Simulation summary

r2SCAN meta-GGA gives Ba2GaNbO6 (space group Fm-3m, no. 225) (remark: without LO-TO splitting) a maximum zone-center phonon frequency (no LO-TO splitting) of 770 cm⁻¹.